Computed values

Ge2SiN4 (P21/m); DFT (LDA) (remark: doubtful: it includes the strain energy of another functional's geometry); energy of formation -0.81 eV per atom
BiSb3Se3Te3 (Cm), freestanding sheet, thickness 1 layer; PBE+D3; energy of formation -0.16 eV per atom
MnFe3 (Pm-3m); DFT (LDA) (remark: doubtful); energy of formation -0.10 eV per atom
YBiGa2O6 (R3); MACE-MPA-0 (machine-learned potential); energy of formation -2.22 eV per atom